First-principles data

Al5P2As2Sb (Imm2, #44) was studied in PBEsol, where its enthalpy of formation equals -0.39 eV/atom.